Cu8Al (I4/mmm) / anisotropic Eliashberg theory in r²SCAN / anisotropic Eliashberg Tc with the r2SCAN functional (incl. SOC correction, if any): 0.0 K